When SiC (P63mc) is measured, the band gap is 2.86 eV (6H, 300 K). hybrid DFT (HSE06) predicts that moissanite-6H (SiC) has a calculated E_g of 2.97 eV.
DFT (PBE) predicts that Hf3InN4 (space group Pm-3m) has a D(E) averaged from about 0.2 eV below to about 0.2 eV above E_F of 0.276 states/eV per atom, a Hill shear modulus of 111.5 GPa, a Young's modulus (Voigt–Reuss–Hill average) of 287.1 GPa, a stiffness matrix element C11 of 439.2 GPa, a stiffness matrix element C12 of 118.2 GPa and a stiffness matrix element C44 of 87.04 GPa.
DFT (r2SCAN) gives CaCdF4 (space group Cmmm) (on the lattice of CaZnF4) a calculated E_g of 5.51 eV.
revPBE+D3(BJ) gives KF (space group Fm-3m) (remark: doubtful) a m_h* (harmonic average over directions) of 2.946 m_0.
rigid-ion Morse (force field) gives Ba2SnTiO6 (space group Fm-3m) (+2% uniaxial strain along [001], other dimensions held) an energy difference ΔE with respect to the unstrained lattice of 3.732 meV atom⁻¹ and a uniaxial normal stress (compression negative) of 4.303 GPa.
DFT (r2SCAN) gives Li2NiOF2 (space group P4/nmm) a magnetic moment per atom of 0.00 μB/atom.
DFT (PBEsol) predicts that ordered Ga0.5Al0.5N (space group Cm) has an E_form of -1.07 eV atom⁻¹.
DFT (LDA) gives ordered NbMoS2.5Se1.5 (space group P3m1) (+2.4% biaxial strain in the (0001) plane) a calculated E_g of 0.00 eV.